| Formula | Symmetry | System | Functional | ΔE_sub [eV] |
|---|---|---|---|---|
| ScNi2 | Fd-3m | Ti substituting for Sc, 1 in 8 | GGA-PBE | 0.6 |